Calculated properties

With r²SCAN, we obtain for Al3Au7Ca2 in P-6m2, no. 187 a net spin moment of 0.00 μB per atom. With r²SCAN, we obtain for CrMnB2 in Amm2 a net spin moment of 0.00 μB per atom. With r²SCAN, we obtain for Ir2Ru in P-3m1, no. 164 a net spin moment of 0.00 μB per atom. Calculations on CoIr3 in I4/mmm with r²SCAN yield a net spin moment of 0.66 μB per atom. Calculations on wurtzite SZn in P63mc, no. 186 with HSE yield a net spin moment of 0.00 μB per atom. With r²SCAN, we obtain for La3SbSe2 in C2/m, no. 12 a net spin moment of 0.00 μB per atom. With r²SCAN, we obtain for InNi2Sc2 in P4/mbm, no. 127 a net spin moment of 0.00 μB per atom. Calculations on BCuSeTe in Cc, no. 9 with r²SCAN yield a net spin moment of 0.00 μB per atom. Calculations on alpha-AlAsO4 with r2SCAN+rVV10 yield a net spin moment of 0.00 μB per atom. Calculations on C6Na in P6/mmm, no. 191 with r²SCAN yield a net spin moment of 0.00 μB per atom. With r²SCAN, we obtain for CoHfSi in Pnma, no. 62 a net spin moment of 0.27 μB per atom. With r²SCAN, we obtain for B2Rh2Sr in I4/mmm, no. 139 a net spin moment of 0.00 μB per atom. With DFT-LDA, we obtain for Hf2ZrO in Cc a net spin moment of 0.00 μB per atom. With HSE, we obtain for Ca3Ga2O6 in I4/mmm, no. 139 a net spin moment of 0.00 μB per atom. With r2SCAN+rVV10, we obtain for Al2BiSb in P-4m2, no. 115 a net spin moment of 0.00 μB per atom. Calculations on CeCoZn2 in Cmcm, no. 63 with r²SCAN (remark: the magnetic order is undecided) yield a net spin moment of 0.01 μB per atom. With r2SCANh, we obtain for spinel Cr2MgS4 a net spin moment of 0.86 μB per atom. Calculations on SrCuSeF in P4/nmm with r²SCAN yield a net spin moment of 0.00 μB per atom. With r2SCAN+rVV10, we obtain for Bi2In5Te in I4/mcm, no. 140 a net spin moment of 0.00 μB per atom. Calculations on CCo12Fe5Sm2 in C2/m, no. 12 with r²SCAN (remark: 4f moments left out) yield a net spin moment of 1.64 μB per atom. Calculations on BaAl4 in I4/mmm with r²SCAN yield a net spin moment of 0.00 μB per atom. Calculations on INi2O6 in C2, no. 5 with r2SCAN+U yield a net spin moment of 0.00 μB per atom. Calculations on Gd3InO6 in Ia-3, no. 206 with r²SCAN yield a net spin moment of 0.00 μB per atom. Calculations on ordered Sr0.5Ca0.5Zn in Pmc21, no. 26 with r²SCAN yield a net spin moment of 0.00 μB per atom.